Computed values

At the r2SCAN+rVV10 level, the band of the Si-O stretch of O bonded to B and Si (mixed with the B-Cl stretch of Cl bonded to B; one mode per cell) at the reacting site after the step O-SiMe3* + BCl3 → O-BCl2* + SiMe3Cl (earlier: SiMe3(NMe2) binds at O-H and loses NMe2 as HNMe2) on α-cristobalite SiO2(101) with 4.9 single silanols per nm² (1.6 nm² cell) (remark: the product may have lower forms) shows a mean length of the stretching bonds of 1.640 Å, a Cartesian force constant between the bond's two atoms (along the bond) of 20.8 eV/Å² and a share of the named motion in the band of 45 %.